Calculations on a Ga atom (bonded to 5 O at 1.92 to 2.04 Å) in gallium zinc oxide (amorphous, 5 Ga per 1 Zn) (defect-free quenched configuration #4) with DFT-r2SCAN (remark: such values missed their lab check; a learned potential made the glass) yield a nuclear quadrupole coupling constant C_Q of ⁷¹Ga of 10.4 MHz and an EFG tensor asymmetry of 0.49.

Calculations on a Ga atom (bonded to 4 O; 2.45 Å from the defect) at interstitial H (charge +1; as a hydroxyl; nearest metals Ga at 2.4 Å, Zn at 2.5 Å, Ga at 2.6 Å, Zn at 3.1 Å and Zn at 3.1 Å) in gallium zinc oxide (amorphous, 1 Ga per 1 Zn) with HSE06 on r²SCAN geometries (remark: such values missed their lab check; a learned potential made the glass; includes a lasting rearrangement of the glass) yield a nuclear quadrupole coupling constant C_Q of ⁷¹Ga of 14.7 MHz.

With LAK on r²SCAN geometries, we obtain for a Ga atom (bonded to 5 O; 3.25 Å from the defect) at an O vacancy holding one H (charge +1; as H on metal; the missing O was bonded to 1 Ga and 2 Zn; nearest metals Ga at 1.7 Å, Zn at 1.9 Å, Zn at 3.3 Å, Zn at 3.3 Å and Ga at 3.3 Å) in gallium zinc oxide (amorphous, 1 Ga per 2 Zn) (remark: such values missed their lab check; a learned potential made the glass; the sign means little, as η is near 1) a nuclear quadrupole coupling constant C_Q of ⁷¹Ga of -26.9 MHz.

With HSE06 on r²SCAN geometries, we obtain for a Ga atom (bonded to 4 O at 1.82 to 2.00 Å) in indium gallium oxide (amorphous, 1 In per 5 Ga) (defect-free quenched configuration #5) (remark: such values missed their lab check; a learned potential made the glass) a nuclear quadrupole coupling constant C_Q of ⁷¹Ga of 30.2 MHz.